Simulation summary

With r2SCAN, we obtain for the (10-11) surface of Mo6 Ti1 V2 (P-31m, no. 162) a surface energy of 3.10 J/m². Calculations on Be2 Mg1 S3 (Imm2, no. 44) with HSE06 yield an energy of formation of -1.27 eV per atom. With HSE06, we obtain for Mo1 Se2 Te2 W1 (P-6m2, no. 187) a computed least direct gap of 1.11 eV. With r2SCAN+rVV10, we obtain for the (12-38) surface of LiGe2SbTe4 (R3m) a surface energy of 0.41 J/m². With r2SCAN, we obtain for Ca2YC6 (I4/mmm) a density of 2.98 g/cm³, an energy above competing phases of 93 meV/atom, a cohesive energy of 6.20 eV/atom and a states at Fermi level of 0.14 per eV per atom. Calculations on the (0001) surface of Bi2 Cd1 S4 (R-3m, no. 166) with r2SCAN+D4 yield a surface energy of 0.12 J/m². With r2SCAN, we obtain for the (116) surface of Fe2 Ni1 (I4/mmm, no. 139) a surface energy of 2.36 J/m². Calculations on KVO2 (R-3m) (temperature: 300, mass of: K, mass: 10.0) with Boltzmann equation in PET-OMat, on a structure that the potential relaxed and DFT didn't, with K's mass set to 10 yield a mean lattice thermal conductivity at 300 K by the Boltzmann equation in a learned potential, with one element's mass changed of 6.04 W/(m K), a lattice thermal conductivity in its best direction at 300 K by the Boltzmann equation in a learned potential, with one element's mass changed of 7.03 W/(m K), a lattice thermal conductivity in its worst direction at 300 K by the Boltzmann equation in a learned potential, with one element's mass changed of 4.07 W/(m K), a ratio of the best direction's lattice thermal conductivity to the worst's at 300 K by the Boltzmann equation in a learned potential, with one element's mass changed of 1.73, a mean lattice thermal conductivity with one isotope of each element at 300 K by the Boltzmann equation in a learned potential, with one element's mass changed of 6.05 W/(m K) and a mean width of the phonons, as a share of their frequency, at 300 K by the Boltzmann equation in a learned potential, with one element's mass changed of 3.97 %. Calculations on C1 Cs1 N3 (P-1, no. 2) with HSE06 yield a computed least direct gap of 5.06 eV and a density of 3.08 g/cm³. Calculations on Al1 Ba1 Ge1 (P-6m2, no. 187) with r2SCAN yield a bulk modulus of 48 GPa. Calculations on the (010) surface of As3 Cu1 Rb2 Si1 Zn1 (Pm, no. 6) with r2SCAN+rVV10 yield a surface energy of 0.35 J/m². Calculations on Li12MgZn12In4Ge16 (I-43m) with r2SCAN yield a width of the clear window above the lowest plasmon of 0.00 eV, a width of the hyperbolic range of photon energy of 0.00 eV, a chroma C* of 44, a lightness L* of 68, a redness a* of 32 and a yellowness b* of 30. Calculations on the (116) surface of Al4 Cu1 Zr1 (I4/mmm, no. 139) with r2SCAN yield a work function of 4.45 eV. Calculations on La4Sc3AlO12 (P21/c) with r2SCAN yield an energy of formation of -3.75 eV per atom. Calculations on Au3 Ni1 O6 (P3_121, no. 152) (temperature: 300, grain: 50) with Boltzmann equation in r2SCAN+U yield a mean width of the phonons, as a share of their frequency, at 300 K by the Boltzmann equation in r2SCAN+U of 0.96 % and a share of the lattice thermal conductivity that is tunnelling between modes at 300 K by the Boltzmann equation in r2SCAN+U of 2.11 %. Calculations on KTlSc4Te8 (R3m) with PBEsol yield a density of 5.10 g/cm³, an energy above competing phases of 50 meV/atom and a states at Fermi level of 0.22 per eV per atom. With r2SCAN with the coupling to phonons, we obtain for N9 Zr8 (P-31m, no. 162) (spin-orbit: if heavy) a Sommerfeld coefficient γ in r2SCAN, with any correction for spin-orbit coupling of 16.31 mJ/(mol K²). With r2SCAN, static, by perturbation theory, we obtain for Na4Ga3Ge3O12Br (P-43n) a largest static d for like polarisations of 1.42 pm/V and a powder-averaged static d of 1.04 pm/V. With r2SCAN+rVV10, for the best-conducting or the mean polarisation, we obtain for Hf3 S6 Sc1 (C2/m, no. 12) (remark: above a zero of ε1 at 2.05 eV that is too damped to count) an energy of the lowest plasmon for the best-conducting or the mean polarisation of 20.39 eV. Calculations on Ga4 Ge1 Hg2 P8 Si1 (P-42m, no. 111) with Boltzmann equation in the hybrid HSE06 yield a share of the lattice thermal conductivity that is tunnelling between modes at 300 K by the Boltzmann equation in HSE06 of 0.60 %, a ratio of the best direction's lattice thermal conductivity to the worst's at 300 K by the Boltzmann equation in HSE06 of 1.29, a lattice thermal conductivity in its worst direction at 300 K by the Boltzmann equation in HSE06 of 11.41 W/(m K), a mean width of the phonons, as a share of their frequency, at 300 K by the Boltzmann equation in HSE06 of 0.51 %, a mean lattice thermal conductivity at 300 K by the Boltzmann equation in HSE06 of 13.65 W/(m K) and a mean lattice thermal conductivity in HSE06 at 300 K in grains of 50 nm of 3.8 W/(m K). With HSE06, we obtain for Cs1 Hg1 In1 Se3 (C2/c, no. 15) a computed least direct gap of 1.92 eV. With HSE06 with spin-orbit coupling where it matters, at 300 K, we obtain for Ge3 S8 Si1 (I-4, no. 82) a density-of-states mass of the holes in HSE06 of 4.10 mₑ. Calculations on Ag1 Cs1 Cu1 Ta1 Te4 (Ama2, no. 40) with r2SCAN yield a density of 5.85 g/cm³ and an energy above competing phases of 0 meV/atom. With r2SCAN, we obtain for In1 Sb2 Se4 Te2 Tl3 (P-3m1, no. 164) a density of 7.11 g/cm³, an energy above competing phases of 29 meV/atom and a cohesive energy of 2.78 eV/atom. Calculations on H1 In1 Mg2 (P4/nmm, no. 129) with r2SCAN yield an energy of formation of -0.12 eV per atom. Calculations on Al1 Ge2 Ru2 (P-4c2, no. 116) with r2SCAN+rVV10 yield an energy of formation of -0.30 eV per atom. Calculations on Mg6NbO8 (Pmma) with r2SCAN yield a bulk modulus of 158 GPa. Calculations on Al1 Cr1 Fe14 Si6 Ti6 (R-3, no. 148) with r2SCAN yield a volume of 11.2 Å³ per atom. With r2SCAN, we obtain for the (001) surface of Ru1 Ta3 (P4/mmm, no. 123) a surface energy of 2.81 J/m². Calculations on the (0001) surface of ZnGaBO4 (R3) with r2SCAN yield a surface energy of 1.18 J/m². Calculations on Ca3 O6 W1 (Pc, no. 7) (temperature: 300) with HSE06 yield a lattice thermal conductivity along c at 300 K by the Boltzmann equation in HSE06 of 2.19 W/(m K). With r2SCAN, we obtain for Hg2TeF5 (Fmm2) a least plasma energy over polarisations of 0.20 eV, a ratio of the second-greatest to the greatest of the three principal plasma energies of 0.26, a share of sunlight that a flat surface absorbs of 62 %, a transmittance of daylight through a film 10 nm thick of 98 %, a plasmonic quality −ε1/ε2 at 633 nm of 0.00 and a reflectance at 633 nm of 39 %.